rock-salt BaSe (100) (Fm-3m) / r2SCAN+rVV10 / E_vac − E_VBM 4.47 eV [expt.: BaSe (cubic, Fm-3m): ionisation energy = 4.7 eV (298 K, photoelectric threshold)]
CuAgP₄ (100) (P2₁) / r2SCAN / E_vac − E_VBM 4.16 eV
Ba₃AlO₄F (010) (Pnma) / r2SCAN / E_vac − E_VBM 3.43 eV
SrLa₂O₄ (0001) (R-3m) / r2SCAN / E_vac − E_VBM 4.42 eV
Hg3CrO6 (P3121), (0001) surface, no spin / r2SCAN / E_vac − E_VBM 6.90 eV
LuAlO₃ perovskite (121) / r2SCAN / E_vac − E_VBM 6.62 eV
IrTe3 (P21/c), (10-2) surface / r2SCAN+rVV10 / E_vac − E_VBM 4.84 eV
CaGa₂O₄ (130) (Pnma) / PBEsol / E_vac − E_VBM 5.99 eV